InSe(001) slab in Pnnm, 10.3 Å thick film | PBEsol+D3(BJ) | VBM depth below vacuum: 5.36 eV
Ag2CuSn(010) slab in P2_1/m, 9.1 Å thick film | SevenNet-0 (machine-learned potential) | surface energy per unit area: 0.65 J/m²
In2GaAlN4 in P3m1, neutral antisite In on the Ga sublattice (InGa), 32-atom cell, chemical potentials of the pure elements | PET-OMat-S (machine-learned potential) | formation energy E_f: 1.10 eV
IrRuNi2Cu4Al8 in Immm | PBE | density: 6.975 g/cc | mean NN distance: 2.549 Å | cell parameter a: 5.921 Å | cell length b: 8.412 Å | c: 8.420 Å | mean Ru–neighbor distance (14 nearest neighbors): 2.732 Å
SnGe4SiN8 in C2/m, Ge-site Ga (GaGe) (4-fold site), 1 in every 8 substituted | revTPSS (remark: doubtful: it includes the strain energy of another functional's geometry) | substitution energy: 0.45 eV
In2NP(11-20) slab in P3m1, 5.8 Å thick film | WC | VBM depth below vacuum: 5.17 eV
CdGa4As4Se in Cm, neutral antisite Ga on the As sublattice (GaAs) (site 3 of 4), 30-site supercell | PBEsol | theoretical HOMO-LUMO energy gap ΔEHL: 0.000 eV
HfNbS4 in P2/m | LDA | density of states N(E) averaged over approximately EF ± 0.2 eV: 0.379 states/eV per atom
TiTa2N3 in I4/mmm, neutral N vacancy (VN) (next to 5 Ta and 1 Ti), 30-atom cell, chemical potentials of the pure elements | PET-OMat-S (machine-learned potential) | formation energy E_f: 1.19 eV
CoCu(001) slab in P2/m, 18.2 Å thick film | MEAM (force field) | surface energy per unit area: 1.41 J/m²
tetragonal NaNbO3 in P4/mbm | PBE | theoretical electronic band gap: 1.67 eV; vs experiment: NaNbO3 (perovskite, Pbcm): band gap 3.3 eV
GeSi2 in P3m1, B substituting for Si (next to 4 Si), 1 in 36 | PBE (remark: doubtful: it includes the strain energy of another functional's geometry) | substitution energy: 0.77 eV
InGaPAs in R3m | revPBE | theoretical largest eigenvalue gap in the neighborhood of the Fermi level: 0.264 eV | theoretical HOMO-LUMO energy gap ΔEHL: 0.264 eV
LiYS2 in R-3m, (11-20) surface, 3.9 Å film | PBEsol | conduction band minimum below the vacuum level: 2.65 eV
WGeSi(100) slab in Cmmm, 7.0 Å thick film | MACE-MPA-0 (machine-learned potential) | surface energy per unit area: 1.50 J/m²
tetragonal AgO(001) slab, 9.2 Å thick film | PBEsol | mean NN distance: 2.089 Å | geometric slab thickness excluding atomic radii: 6.592 Å | shortest interatomic contact: 2.078 Å
Ga2Al2PN3 in Fmm2, (110) surface, 4.8 Å film | SevenNet-l3i5 (machine-learned potential) | surface energy per unit area: 1.33 J/m²
TaNb3P4 in P1, neutral P interstitial (P_i), 24-site supercell | PBEsol | displacement d_max of the most displaced host atom: 0.308 Å
Ti4VCN4(001) slab in Immm, 14.9 Å thick film | PBE | work function φ: 3.30 eV
Sr2HfTiO6 in I4/m, (100) surface, 8.4 Å film | PET-OMAD-S+D3(BJ) (machine-learned potential) | surface energy per unit area: 1.63 J/m²
FePtNi2 in Pmmm, (110) surface, 6.3 Å film | LDA | magnetization M: 1.16 μB per atom
LiRhF6 in R-3, Mo substituting for Rh, 1 in 4 | PBE (remark: doubtful) | substitution energy: -7.42 eV
B19 MoIr in Pmma, (100) surface, 8.9 Å film | PBE | mean NN distance: 2.628 Å | geometric slab thickness excluding atomic radii: 6.594 Å | shortest interatomic contact: 2.616 Å
TiGeSi in F222 | PBEsol | cell parameter a: 4.881 Å | cell length b: 8.356 Å | c: 8.632 Å | density: 5.606 g/cc | mean NN distance: 2.575 Å | shortest interatomic contact: 2.574 Å